* ordered In0.75Al0.25Sb in P3m1: PBEsol formation enthalpy -0.06 eV/atom
* CsH2PO4 in P21/m, +2.25% shear strain between [001] and [010]: LDA calculated smallest direct gap 5.269 eV